Computed values

InB$_{3}$AsPSb$_{2}$ (space group P1, No. 1) by SOGGA11 -> volume 18 Å³ per atom